Computed values

Crystal, System, Method, Remark, Result
amorphous-phase Zn₂SiO₄, "reaction Zn-O + CH3OH → Zn-OCH3 + H-O of one molecule with one Zn-O bond, at one 1.97 Å bond picked as typical, with the attacked Zn bonded to 4 O, and the leaving O to 1 Si and 2 Zn at angles of 117° and 130° to the bond", r2SCAN+rVV10, a learned potential made the glass; other bonds change too; includes a lasting rearrangement of the glass, ZPE(pre-reaction complex) − ZPE(free molecule) − ZPE(empty glass) 0.10 eV; ΔE_ZPE for the reaction (starting from the free gas and the empty glass) 0.08 eV
hydrogenated amorphous silicon carbonitride (SiCN:H) with 21% H (modelled as Si46N32C26H28), "reaction Si-H + HBr → Si-Br + H2 of one molecule with one Si-H bond, at one 1.49 Å bond picked as typical, with the attacked Si bonded to 1 H, 1 N and 2 C, and the leaving H to 1 Si", r2SCAN+rVV10, the glass is a bond-switching model; this glass's gap and easiest reactions may be those of defects, "ZPE(pre-reaction complex) − ZPE(free molecule) − ZPE(empty glass) 0.08 eV; ΔZPE‡ relative to the separated gas molecule and glass host 0.00 eV; zero-point vibrational energy correction to ΔE_rxn (from the separated molecule and glass, by-product taken out to the gas phase) -0.09 eV"
amorphous hydrogenated silicon carbide (a-SiC:H) containing 42 at.% hydrogen (Si₄₀C₄₄H₆₀ model), "reaction Si-CH3 + H2S → Si-SH + CH4 of one molecule with one Si-CH3 bond, at one 1.88 Å bond picked as typical, with the attacked Si bonded to 4 C, and the leaving C to 3 H and 1 Si at angles of 106°, 108° and 120° to the bond", r2SCAN+rVV10, the glass is a bond-switching model, "ZPE(pre-reaction complex) − ZPE(free molecule) − ZPE(empty glass) 0.11 eV; ΔZPE‡ relative to the separated gas molecule and glass host 0.09 eV; zero-point vibrational energy correction to ΔE_rxn (from the separated molecule and glass, by-product taken out to the gas phase) 0.06 eV"
amorphous-phase Al₃O₃N, "reaction Al-N + H2 → Al-H + H-N of one molecule with one Al-N bond, at one 1.93 Å bond picked for a low product, with the attacked Al bonded to 2 O and 2 N, and the leaving N to 4 Al at angles of 100°, 107° and 107° to the bond", r2SCAN+rVV10, a learned potential made the glass; other bonds change too, ZPE(pre-reaction complex) − ZPE(free molecule) − ZPE(empty glass) 0.23 eV; ΔZPE‡ relative to the separated gas molecule and glass host 0.16 eV; ΔE_ZPE for the reaction (starting from the free gas and the empty glass) 0.30 eV
amorphous SiO_x (x = 1.75) in a supercell of composition Si₄₀O₇₀, "reaction Si-Si + NH3 → Si-NH2 + H-Si of one molecule with one Si-Si bond, at one 2.37 Å bond picked for a low transition state, with the attacked Si bonded to 3 O and 1 Si, and the leaving Si to 3 O and 1 Si at angles of 107°, 110° and 112° to the bond", r2SCAN+rVV10, the glass is a bond-switching model, ZPE(pre-reaction complex) − ZPE(free molecule) − ZPE(empty glass) 0.11 eV; ΔZPE‡ relative to the separated gas molecule and glass host 0.03 eV; ΔE_ZPE for the reaction (starting from the free gas and the empty glass) 0.04 eV
amorphous-phase Ta₃N₅, "reaction Ta-N + H2 → Ta-H + H-N of one molecule with one Ta-N bond, at one 2.2 Å bond picked for a low transition state, with the attacked Ta bonded to 6 N, and the leaving N to 4 Ta at angles of 96°, 98° and 160° to the bond", r2SCAN+rVV10, a learned potential made the glass, ZPE(pre-reaction complex) − ZPE(free molecule) − ZPE(empty glass) 0.15 eV
amorphous-phase La₂Si₂O₇, "reaction Si-O + H2 → Si-H + H-O of one molecule with one Si-O bond, at one 1.64 Å bond picked for a low product, with the attacked Si bonded to 4 O, and the leaving O to 1 Si and 2 La at angles of 96° and 108° to the bond", r2SCAN+rVV10, a learned potential made the glass; other bonds change too, ZPE(pre-reaction complex) − ZPE(free molecule) − ZPE(empty glass) 0.16 eV; ΔE_ZPE for the reaction (starting from the free gas and the empty glass) 0.23 eV
amorphous SiO_x (x = 1.5) in a supercell of composition Si₄₄O₆₆, "reaction Si-Si + HCl → Si-Cl + H-Si of one molecule with one Si-Si bond, at one 2.38 Å bond picked for a low transition state, with the attacked Si bonded to 3 O and 1 Si, and the leaving Si to 2 O and 2 Si at angles of 108°, 108° and 115° to the bond", r2SCAN+rVV10, the glass is a bond-switching model, ZPE(pre-reaction complex) − ZPE(free molecule) − ZPE(empty glass) 0.05 eV; ΔE_ZPE for the reaction (starting from the free gas and the empty glass) 0.12 eV
amorphous-phase GeO₂, "reaction Ge-O + NH3 → Ge-NH2 + H-O of one molecule with one Ge-O bond, at one 1.75 Å bond picked for a low transition state, with the attacked Ge bonded to 4 O, and the leaving O to 2 Ge at an angle of 160° to the bond", r2SCAN+rVV10, a learned potential made the glass, ZPE(pre-reaction complex) − ZPE(free molecule) − ZPE(empty glass) 0.15 eV
porous organosilicate glass (SiCOH) with a CH3:Si ratio of 2:3 (Si₂₇C₁₈O₄₅H₅₄ model), "reaction Si-CH3 + CH3OH → Si-OCH3 + CH4 of one molecule with one Si-CH3 bond, at one 1.84 Å bond picked as typical, with the attacked Si bonded to 3 O and 1 C, and the leaving C to 3 H and 1 Si at angles of 111°, 111° and 111° to the bond", r2SCAN+rVV10, the glass is a bond-switching model, "ZPE(pre-reaction complex) − ZPE(free molecule) − ZPE(empty glass) 0.04 eV; ΔZPE‡ relative to the separated gas molecule and glass host -0.07 eV; zero-point vibrational energy correction to ΔE_rxn (from the separated molecule and glass, by-product taken out to the gas phase) -0.01 eV"
amorphous-phase GeSe₂, "reaction Ge-Se + HBr → Ge-Br + H-Se of one molecule with one Ge-Se bond, at one 2.44 Å bond picked for a low product, with the attacked Ge bonded to 2 Se, and the leaving Se to 2 Ge at an angle of 94° to the bond", r2SCAN+rVV10, a learned potential made the glass, ZPE(pre-reaction complex) − ZPE(free molecule) − ZPE(empty glass) 0.02 eV; ΔE_ZPE for the reaction (starting from the free gas and the empty glass) 0.06 eV
amorphous-phase GeSe, "reaction Ge-Ge + HCl → Ge-Cl + H-Ge of one molecule with one Ge-Ge bond, at one 2.5 Å bond picked as typical, with the attacked Ge bonded to 3 Se and 1 Ge, and the leaving Ge to 4 Ge at angles of 82°, 107° and 112° to the bond", r2SCAN+rVV10, a learned potential made the glass, ZPE(pre-reaction complex) − ZPE(free molecule) − ZPE(empty glass) 0.05 eV; ΔE_ZPE for the reaction (starting from the free gas and the empty glass) 0.06 eV
amorphous As2Se3, "reaction As-Se + HF → As-F + H-Se of one molecule with one As-Se bond, at one 2.4 Å bond picked as typical, with the attacked As bonded to 3 Se, and the leaving Se to 2 As at an angle of 106° to the bond", r2SCAN+rVV10, a learned potential made the glass, ZPE(pre-reaction complex) − ZPE(free molecule) − ZPE(empty glass) 0.04 eV; ΔE_ZPE for the reaction (starting from the free gas and the empty glass) 0.00 eV
amorphous sp²-bonded BN, "reaction B-N + H2S → B-SH + H-N of one molecule with one B-N bond, at one 1.51 Å bond picked as typical, with the attacked B bonded to 3 N, and the leaving N to 3 B at angles of 102° and 125° to the bond", r2SCAN+rVV10, the glass is a bond-switching model, ZPE(pre-reaction complex) − ZPE(free molecule) − ZPE(empty glass) 0.10 eV
FSG (SiOF) with 7 at.% F (modeled as Si₃₆F₈O₆₈), "reaction Si-O + HBr → Si-Br + H-O of one molecule with one Si-O bond, at one 1.59 Å bond picked as typical, with the attacked Si bonded to 1 F and 3 O, and the leaving O to 2 Si at an angle of 153° to the bond", r2SCAN+rVV10, the glass is a bond-switching model, ZPE(pre-reaction complex) − ZPE(free molecule) − ZPE(empty glass) 0.05 eV
amorphous-phase TiSi₂O₆, "reaction Si-O + H2O → Si-OH + H-O of one molecule with one Si-O bond, at one 1.61 Å bond picked as typical, with the attacked Si bonded to 4 O, and the leaving O to 2 Si at an angle of 155° to the bond", r2SCAN+rVV10, a learned potential made the glass; other bonds change too, ZPE(pre-reaction complex) − ZPE(free molecule) − ZPE(empty glass) 0.11 eV; ΔZPE‡ relative to the separated gas molecule and glass host 0.02 eV; ΔE_ZPE for the reaction (starting from the free gas and the empty glass) 0.11 eV